First-principles data

| formula | space group | system | method | result |
|---|---|---|---|---|
| Na2SrThTe4 | P2/m | S substituting for Te (next to 3 Na, 1 Sr and 2 Th), 1 in 16 | LC-ωPBE | calculated width of the largest electronic gap close to EF 6.320 eV; calculated electronic gap between occupied and empty levels 6.320 eV |
| CaFeTaO5 | C2/c | neutral Fe-on-Ca antisite defect, 32-atom simulation cell | DFT-r2SCAN | M_tot per cell 4 Bohr magnetons; largest atomic spin magnetic moment 3.992 Bohr magnetons; median photon energy hν for optical transitions 5.695 eV |
| ZnSnAsSb | I2_12_12_1 | Al substituting for Sn, 1 in every 8 substituted | DFT-r2SCAN | calculated electronic gap between occupied and empty levels 0.000 eV |
| ordered Hf0.75Zr0.25S1.5Se0.5 | P3m1 | - | HSE06+D3(BJ) | calculated width of the largest electronic gap close to EF 1.211 eV; calculated electronic gap between occupied and empty levels 1.211 eV |